Computed values

| formula | space group | method | volume per atom [Å³/atom] |
|---|---|---|---|
| CuInSb | I4mm, #107 | DFT-LDA | 20.5 |